DFT results

At the HSE06 level, CoLaSrY₂ in P2/m shows a density of states within about 0.4 eV of the Fermi level of 0.892 states/eV per atom.
According to r²SCAN, manganese-site palladium (Pd(Mn)) in C38-type manganese aluminum germanide (substituted fraction x = 1/8) has a density of states within about 0.4 eV of the Fermi level of 0.373 states/eV per atom, a spin polarisation near the Fermi level of 12.77 %, a net spin moment of the cell of 17.95 μB and a largest spin moment on one atom of 2.954 μB.
According to rev-vdW-DF2, Zr4NbNi5Sn5 in R3m has a density of states within about 0.4 eV of the Fermi level of 0.316 states/eV per atom.
At the r²SCAN level, a neutral N interstitial in ZrIrPt2 in P4/mmm (32-atom cell) shows a density of states within about 0.4 eV of the Fermi level of 0.472 states/eV per atom.